Simulation summary

orthorhombic ordered Ta₀.₅Nb₁.₅Ru in Amm2 was studied in r2SCAN, where its K0 equals 232 GPa.